Computed values

Ti2WAl9 in P4/mmm, no. 123, silicon substitutional on aluminum (site 3 of 4), 1 in 18 by PBEsol -> lattice parameter a 3.949 Å, c lattice constant 11.67 Å, ⟨d_NN⟩ (dopant site, 12-fold coordination) 2.783 Å, ΔV/V (per-atom volumes) -0.781 %
MoSiC2 in P3m1, no. 156, niobium substitutional on molybdenum (site 1 of 2), 1 in 8 by PBEsol -> lattice parameter a 3.097 Å, c lattice constant 11.01 Å, ⟨d_NN⟩ (dopant site, 4-fold coordination) 2.094 Å, ΔV/V (per-atom volumes) 0.573 %